{"compound": "KAlWO5", "space_group": "Cc", "method": "at 0 K, r2SCAN", "maximum clamped Pockels coefficient r^S [pm/V]": 22.75, "maximum clamped electro-optic figure of merit n³r [pm/V]": 175.6, "best-direction ratio of clamped n³r to the dielectric constant along the field [pm/V]": 12.10}
{"compound": "TlPb2Nb3O10", "space_group": "Pmc21", "method": "r2SCAN meta-GGA", "splitting between the top two valence bands at the VBM [eV]": 0.00, "smallest splitting between the lowest and next conduction bands near the conduction band minimum [eV]": 0.01, "closest approach in energy of the top valence band to the next lower band around the VBM [eV]": 0.00, "magnitude of the exchange splitting of the conduction band edge [eV]": 0.00, "energy separation between the VBM and the opposite-spin valence band edge [eV]": 0.00}